near-interface As vacancy at Al2O3 on As-terminated In0.5Ga0.5As(001), 3.8 Å into the In0.5Ga0.5As from interface 1, the upper As-terminated (001) face of In0.5Ga0.5As against Al2O3, at a site bonded to 2 Ga + 2 In / r2SCAN meta-GGA (remark: one site in one model; one charge is only metastable; the same calculation in HSE06 missed its lab check) / transition level above valence band of In0.5Ga0.5As (+3/+2): -0.10 eV